Computed values

We ran r2SCAN on Ba₆SnGeO₂ [Fm3̄m] and found that its incompressibility is 41 GPa.
We ran MACE-MPA-0 (machine-learned potential) on Mg₂Cd₂S₃Se [Amm2] and found that its incompressibility is 50 GPa.
When Hf5Rh4Cu [P4/mmm] is calculated with PBEsol, the incompressibility is 181 GPa.
We ran HSE06 on Pd4Cu3Sn2 [C2/m] and found that its incompressibility is 144 GPa.
We ran PBEsol on Hf₄CoAg [P4/mmm] and found that its incompressibility is 134 GPa.
We ran PET-MAD-S 1.6 (machine-learned potential) on La₃CSb [P6₃/mmc] and found that its incompressibility is 37 GPa.
We ran HISS on NaSr₄B₃N₆ [Im3̄m] and found that its incompressibility is 81 GPa.
When Ca₂Ag₂Al₅Ga [Amm2] is calculated with PET-MAD-S 1.6 (machine-learned potential), the incompressibility is 67 GPa.
We ran r2SCAN on Ti₆CuRhPt₄ [I4/mmm] and found that its incompressibility is 197 GPa.
We ran MACE-MPA-0 (machine-learned potential) on CsRhSe₂ [R3m] and found that its incompressibility is 52 GPa.
We ran PET-OMAD-S (machine-learned potential) on TiRh₂Al₃ [P4/mmm] and found that its incompressibility is 151 GPa.
When MoW₅Si₂ [P4̄m2] is calculated with PBEsol, the incompressibility is 292 GPa.
We ran PBEsol on VCo₃Ni₃ [P6₃/m] and found that its incompressibility is 238 GPa.
When Au3Cu2 [Immm] is calculated with SevenNet-0 (machine-learned potential) (remark: doubtful: it relaxed to a cell whose proportions differ from the given one's by over 8%), the incompressibility is 133 GPa.
When V₃Cr [C2/m] is calculated with PET-OMat-S (machine-learned potential), the incompressibility is 187 GPa.
We ran PET-MAD-S 1.6 (machine-learned potential) on Hg3STe2 [Imm2] and found that its incompressibility is 43 GPa.
We ran PBEsol on In₃GaAs₄ [Amm2] and found that its incompressibility is 53 GPa.
When SrTiO₃ [R3m] is calculated with rigid-ion Morse (force field) (remark: doubtful), the incompressibility is 169 GPa. Measurements on SrTiO3 (cubic, Pm-3m) find a bulk modulus of 183 GPa (polycrystal, 293 K).
We ran PBEsol on SrRuSi₃ [I4mm] and found that its incompressibility is 107 GPa.
When NbW₃ [Fm3̄m] is calculated with PET-OMAD-S (machine-learned potential), the incompressibility is 258 GPa.
When Mn₃Fe₄ [I4/mmm] is calculated with MEAM (force field), the incompressibility is 151 GPa.
When Co₂RhNiAgAl₅ [Amm2] is calculated with MACE-MPA-0 (machine-learned potential), the incompressibility is 165 GPa.
When CoNiCu₅ [C2/c] is calculated with MACE-MPA-0 (machine-learned potential), the incompressibility is 145 GPa.
When Cu₂ZnI₄ [I4̄2m] is calculated with PBEsol, the incompressibility is 24 GPa.